First-principles data

## β-lithium aluminide, (111) facet, Li-terminated, with Al beneath
DFT (r2SCAN) results
work function: 3.2 eV

## HfS2 (space group R-3m), N on S's site, site 6c at 0 0 0.21
hybrid DFT (HSE06) results
remark: further charges may be stable
transition level above valence band (0/-1): 0.03 eV
transition level below conduction band (0/-1): 1.79 eV